DFT results

alpha-quartz SiO2, aluminum–copper defect pair (Al_{Si}–Cu_{i}), charge +1, spin 1/2, about C1 symmetry, nucleus: O with 1 Si at 1.64 Å, 1 Al at 1.81 Å and 1 Cu at 1.86 Å, 1.86 Å from the atom with the most spin by PBEsol on HSE06 geometries → ¹⁷O isotropic hyperfine coupling constant -23.2 MHz, ¹⁷O anisotropic HFCC A_aniso (A∥ = A_iso + 2A_aniso) -18.4 MHz, ¹⁷O nuclear quadrupole coupling e²Qq/h 4.97 MHz, spin-up minus spin-down electron count in the atom's Voronoi cell 0.107 electrons